- Pd5CoGe3 (space group No. 189): r²SCAN site magnetic moment (max.) 1.46 Bohr magnetons, saturation magnetization 0.12 T, absolute value of the spin polarization at EF 40 %, lowest energy among non-FM spin configurations, referenced to FM 4 meV per magnetic atom
- Cu2SiO4 (space group I41/amd): r2SCAN+U site magnetic moment (max.) 0.71 Bohr magnetons, saturation magnetization 0.00 T, lowest energy among non-FM spin configurations, referenced to FM -7 meV per magnetic atom